Computed values

formula  space group  system  lab value  theory  remark  result
copper indium diselenide  P-4m2, no. 115  -  CuInSe2 (chalcopyrite, I-42d): band gap 1.02 eV (approximate)  revPBE0  -  computed electronic band gap 1.3 eV
Ba2LaRuO6  R-3, no. 148  +1.5% biaxial strain in the (0001) plane  -  r²SCAN+rVV10  not the ground state  computed electronic band gap 1.0 eV
In5N2PSb2  Imm2  -  -  MACE-MPA-0 (machine-learned potential)  -  shear sound speed (polycrystalline) 1.838 km s⁻¹; elastic-constant Debye temperature T_D 211.8 K
Zr2InN  R3m  -  -  DFT (PBEsol)  without LO-TO splitting  highest phonon wavenumber at q = 0 (without LO–TO splitting) 521 cm-1
Pb3CdSe3Te  R3m, no. 160  -  -  hybrid DFT (HSE06)  -  E_f -0.6 eV atom⁻¹
RbKNaSb  F-43m, no. 216  -  -  MACE-MPA-0 (machine-learned potential)  -  V/N 35 Å³/atom
Cs2MoOF5  I4mm, no. 107  -1.2% biaxial strain in the (001) plane  -  mBJ  -  maximum site-projected spin moment 0.940 μ_B
Sc2Au2ZnCu  I4/mmm  -  -  DFT (PBEsol)  -  lowest optical phonon frequency at Γ (imaginary shown as negative) 40.49 cm-1